Calculated properties

crystal & system & method & remark & result \\
\hline
surface reaction SiH$_{2}$I$_{2}$_ads → SiHI$_{2}$_ads + H_ads on Ti$_{5}$Si$_{3}$(0001), Si/Ti termination & - & RPBE//rev-vdW-DF2 & the program warned about an electronic state; an adsorbate has partly split; the barrier may be too low, as DFT didn't follow the whole path; it probably has a faster way to split & forward activation barrier from the adsorbed reactant 0.39 eV \\
reaction Ni(CH2CHCH2)(Cp)* → Ni(CH2CHCH)(Cp)* + H* on Ni-terminated δ-Ni2Si(100) (axes b < a < c) precovered with 13.4 Si per nm² & in-plane cell area 1.05 nm² & optB88-vdW//rev-vdW-DF2 & the same calculation in rev-vdW-DF2 missed its lab check on clean surfaces' barriers; the surface itself rearranges & forward activation barrier from the adsorbed reactant 1.70 eV; apparent activation energy relative to the gas-phase reactant -0.63 eV \\
the reaction SiBr2N(CH3)2* → N(CH3)2* + SiBr2* on Si-terminated HfSi(210) (axes b < c < a) & - & rev-vdW-DF2 & this method missed its lab check; a bond is so stretched that an adsorbate may be little more than its pieces; the barrier may be far too high, as the path may not begin at the reactant's lowest pose & forward activation barrier from the adsorbed reactant 1.16 eV \\
reaction Ir(C2H4)2(Cp)* → Ir(C2H4)(Cp)* + C2H4* on Ir(111) precovered with 1.9 (Cp) per nm² & in-plane cell area 1.61 nm² & RPBE//rev-vdW-DF2 & the layer has a lower arrangement that the search missed; the barrier may be too high, as the path starts above the reactants' lowest state; the reactant is unbound in this method, so this means little & forward activation barrier from the adsorbed reactant 2.20 eV \\
reaction Al(C2H5)3* → Al(C2H5)2* + C2H5* on Al-terminated γ-TiAl(110) precovered with 6.6 I per nm² & in-plane cell area 1.37 nm² & rev-vdW-DF2 & this method missed its lab check on clean surfaces' barriers; the surface itself rearranges; may include a further rebuilding of the surface; only an estimate, as no saddle converged & forward activation barrier from the adsorbed reactant 1.39 eV; apparent activation energy relative to the gas-phase reactant 0.65 eV \\
reaction Ru(chd)* → Ru(cyclo[CH2CHCHCHCHCH])* + H* on Ru(10-15) precovered with 13.3 O per nm² & 1.35 nm² cell, chd: 1,3-cyclohexadiene & rev-vdW-DF2 & this method missed its lab check on clean surfaces' barriers; the layer rearranges into a higher form than its reference, and a lower one may exist; the barrier may be too high, as the path starts above the reactants' lowest state; the search may have missed a lower arrangement of the layer; the barrier may be too low, as DFT didn't follow the whole path & forward activation barrier from the adsorbed reactant 0.82 eV; reverse barrier referenced to the products adsorbed separately 0.11 eV \\
reaction Ti(N(CH3)2)3(Cp)* → Ti(N(CH3)2)3* + (Cp)* on Si-terminated C49-TiSi2(021) (axes a < c < b) & - & RPBE//rev-vdW-DF2 & only an estimate, as no saddle converged; the reactant is unbound in this method, so this means little & forward activation barrier from the adsorbed reactant 1.26 eV \\
CCC* dissociation into C2* and C* on the Co/Si-terminated CoSi$_{2}$(110) surface & - & RPBE//rev-vdW-DF2 & - & forward activation barrier from the adsorbed reactant 1.89 eV \\
reaction CH$_{3}$CHCH$_{2}$* → CH$_{3}$CHCH* + H* on Al-terminated D023-ZrAl$_{3}$(110) & - & optB88-vdW//rev-vdW-DF2 & the same calculation in rev-vdW-DF2 missed its lab check & forward activation barrier from the adsorbed reactant 1.29 eV; apparent activation energy relative to the gas-phase reactant 0.29 eV \\
reaction SiCl4* → SiCl3* + Cl* on Si-terminated MnP-type RhSi(011) (axes b < a < c) precovered with 3.8 PF3 per nm² & in-plane cell area 1.58 nm² & rev-vdW-DF2 & this method missed its lab check on clean surfaces' barriers & forward activation barrier from the adsorbed reactant 1.33 eV; apparent activation energy relative to the gas-phase reactant 0.91 eV; transition-state destabilization relative to the clean surface, both energies referenced to the gas (positive = less stable) 0.47 eV \\
surface reaction Mo(C$_{6}$H$_{6}$)$_{2}$* → Mo(C$_{6}$H$_{6}$)* + C$_{6}$H$_{6}$* on tetragonal MoSi$_{2}$(110) (Mo/Si termination) & - & RPBE//rev-vdW-DF2 & DFT didn't follow the whole path; the reactant is unbound in this method, so this means little & forward activation barrier from the adsorbed reactant 1.90 eV \\
the reaction CuH* → Cu* + H* on Al/Cu-terminated θ-CuAl2(101) & - & rev-vdW-DF2 & this method missed its lab check & forward activation barrier from the adsorbed reactant 0.11 eV \\
reaction AlH3(N(CH3)3)* → AlH3* + N(CH3)3* on Al/Sc-terminated Al3Sc(111) precovered with 3.4 N(CH3)2 per nm² & in-plane cell area 1.16 nm² & r²SCAN+rVV10//rev-vdW-DF2 & the same calculation in rev-vdW-DF2 missed its lab check on clean surfaces' barriers; the layer rearranges into a higher form than its reference, and a lower one may exist; an adsorbed state may be short-lived; only an estimate, as no saddle converged & forward activation barrier from the adsorbed reactant 0.57 eV \\
reaction Rh(EtCp)* → Rh* + (EtCp)* on Rh(100) & - & rev-vdW-DF2 & this method missed its lab check; DFT didn't follow the whole path & forward activation barrier from the adsorbed reactant 1.01 eV \\
decomposition of surface-bound CHC(O)CHC(O)O to surface-bound CC(O)CHC(O)O and hydrogen adatom on Pt(111) & - & rev-vdW-DF2 & this method missed its lab check & forward activation barrier from the adsorbed reactant 0.90 eV \\
conversion of adsorbed Hf(NH)Br to adsorbed Hf(HBr)N on the Hf/N-terminated HfN(100) surface & - & RPBE//rev-vdW-DF2 & the path's real top is probably higher; only an estimate, as no saddle converged & forward activation barrier from the adsorbed reactant 3.15 eV \\
the reaction MoH2Cp2* → MoH2(cyclo[CCHCHCHCH])(Cp)* + H* on Mo(110) precovered with 10.3 CO per nm² & 1.75 nm² cell & rev-vdW-DF2 & this method missed its lab check on clean surfaces' barriers; an adsorbate's ring lies on the surface, and has nearly left its metal; an adsorbed state may be short-lived; the barrier may be far too high, as the path may not begin at the reactant's lowest pose & forward activation barrier from the adsorbed reactant 1.19 eV \\
reaction CoCp(CO)2* → Co(CO)2* + (Cp)* on Co/Si-terminated CoSi(100) precovered with 1.9 (Cp) per nm² & in-plane cell area 1.56 nm² & r²SCAN+rVV10//rev-vdW-DF2 & the same calculation in rev-vdW-DF2 missed its lab check on clean surfaces' barriers; the energy of spin polarization is rev-vdW-DF2's; an adsorbed state may be short-lived; the barrier may be far too high, as the path may not begin at the reactant's lowest pose; the slab's lower magnetic state isn't used & forward activation barrier from the adsorbed reactant 0.91 eV \\
AlH(N(CH$_{3}$)$_{3}$)* → AlH* + N(CH$_{3}$)$_{3}$* on the Al-terminated NiAl(100) surface & - & r²SCAN+rVV10//rev-vdW-DF2 & the same calculation in rev-vdW-DF2 missed its lab check; only an estimate, as no saddle converged & forward activation barrier from the adsorbed reactant 1.07 eV \\
the reaction CH2C(CH2)N* → CH2C(CH)N* + H* on Al/Cu-terminated η2-CuAl(001) (axes b < c < a) & - & RPBE//rev-vdW-DF2 & - & forward activation barrier from the adsorbed reactant 2.12 eV \\
Si$_{3}$H$_{8}$* → SiH$_{3}$SiH$_{2}$SiH$_{2}$* + H* on the Si-terminated NbSi$_{2}$(10$\bar{1}$2) surface with 7.8 CH$_{3}$/nm² preadsorbed & in-plane cell area 1.53 nm² & RPBE//rev-vdW-DF2 & the surface itself rearranges; it may split as it lands; may include a further rebuilding of the surface; getting through the layer probably has a higher barrier; the reactant is unbound in this method, so this means little & forward activation barrier from the adsorbed reactant 0.80 eV \\
the reaction SiH3N(CH3)2* → N(CH3)2* + SiH3* on Si-terminated tetragonal WSi2(112) precovered with 6.4 Br per nm² & 1.24 nm² cell & rev-vdW-DF2 & this method missed its lab check on clean surfaces' barriers; the surface itself rearranges; the layer has a lower arrangement that the search missed & forward activation barrier from the adsorbed reactant 1.77 eV \\
reaction Me-amd* → CH3NC(CH3)NCH2* + H* on Ni/Si-terminated NiSi(010) (axes b < a < c) & Me-amd: N,N'-dimethylacetamidinate & rev-vdW-DF2 & this method missed its lab check; the barrier may be too low, as DFT didn't follow the whole path & forward activation barrier from the adsorbed reactant 1.18 eV \\
the reaction C2H6* → C2H5* + H* on W(110) & - & r²SCAN+rVV10//rev-vdW-DF2 & the same calculation in rev-vdW-DF2 missed its lab check & forward activation barrier from the adsorbed reactant 0.60 eV; apparent activation energy relative to the gas-phase reactant 0.29 eV \\
SiH$_{3}$Cl* → SiH$_{3}$* + Cl* on the Si-terminated NiSi$_{2}$(111) surface with 7.8 CO/nm² preadsorbed & in-plane cell area 1.15 nm² & RPBE//rev-vdW-DF2 & the surface itself rearranges; the layer rearranges into a lower form than its reference; an adsorbed state may be short-lived; the layer has a lower arrangement that the search missed; counts from the reactant's rearranged layer; the top may be too high, as its layer is in a higher form than the reactant's; the layer is metastable; the reactant is unbound in this method, so this means little & forward activation barrier from the adsorbed reactant 1.24 eV \\
reaction Ru(Me-amd)2(CO)2* → Ru(Me-amd)(CO)2* + Me-amd* on Al-terminated RuAl(100) precovered with 1.9 Me-amd per nm² & 1.61 nm² cell, Me-amd: N,N'-dimethylacetamidinate & rev-vdW-DF2 & this method missed its lab check on clean surfaces' barriers; DFT didn't follow the whole path & forward activation barrier from the adsorbed reactant 0.65 eV \\
reaction CHCHC* → CHC* + CH* on Ru/Si-terminated CsCl-type RuSi(110) precovered with 14.4 Si per nm² & in-plane cell area 0.97 nm² & r²SCAN+rVV10//rev-vdW-DF2 & the same calculation in rev-vdW-DF2 missed its lab check on clean surfaces' barriers; the barrier may be far too high, as the path may not begin at the reactant's lowest pose; the surface itself rearranges & forward activation barrier from the adsorbed reactant 2.20 eV; transition-state destabilization relative to the clean surface, both energies referenced to the gas (positive = less stable) 0.33 eV \\